{"formula": "Li2Ag2TiS4", "sg": "I-42m", "xc": "r2SCAN+D3(BJ)", "atomic volume [A^3/atom]": 20.3}